Crystal & Space group & System & Functional & Result \\
\hline
FeNb2O6(001) surface & C2/m, no. 12 & slab thickness = 6.0 Å & PBEsol+DMFT & largest lasting moment of a d shell in the paramagnet 3.850 μB; largest instantaneous moment of a d shell 3.874 μB \\
Mn13Si3 & Pm-3m, no. 221 & neutral point defect Si_Mn (site 2 of 4), supercell of 32 atoms & PBEsol+DMFT & largest lasting moment of a d shell in the paramagnet 2.234 μB; largest instantaneous moment of a d shell 2.701 μB \\
δ′-NbN & P63/mmc, no. 194 & - & PBEsol+DMFT & largest lasting moment of a d shell in the paramagnet 0.010 μB; largest instantaneous moment of a d shell 1.565 μB; mass enhancement of the quasiparticles 1.073 \\
In2V2O7 & C2/m & (110) surface, 5.1 Å film & PBEsol+DMFT & largest lasting moment of a d shell in the paramagnet 0.151 μB; largest instantaneous moment of a d shell 1.514 μB \\